harmonic transition-state theory on rev-vdW-DF2 run on dissociation of adsorbed CH3OH into adsorbed CH2OH and H on the Ir(211) surface precovered with 1.6 MeCp ligands per nm², surface cell area 1.82 nm² (remark: this method missed its lab check on clean surfaces' barriers; any barrier to entering the layer is left out) finished: decadic logarithm of the reactive sticking coefficient at 300 °C in the absence of blocking by the layer = -1.7
rev-vdW-DF2//r2SCAN+rVV10 run on NH2/H-terminated AlN(10-10) (one NH2 per surface Al, one H per surface N), reaction N-AlCl2* + NH3 + NH3 → N-AlCl(NH2)* + NH3·HCl (co-reactant's ligand exchange; following N-H* + AlCl3 → N-AlCl2* + HCl; the grafted Al is bonded to one N and two NH2 of the surface), 0.93 nm² supercell (remark: not checked against measurements; other bonds change too) finished: energy change on going from infinitely separated reactants to surface-bound products, before any desorb = -0.46 eV